According to HSE06 (relaxed in HSE06), O at an interstitial site in low-density amorphous InGaZnO4, ρ = 5.53 g cm⁻³ (remark: a learned potential made the glass; not checked against measurements, and a related check on crystals missed) has a standard deviation over sites of the effective correlation energy U of 0.45 eV.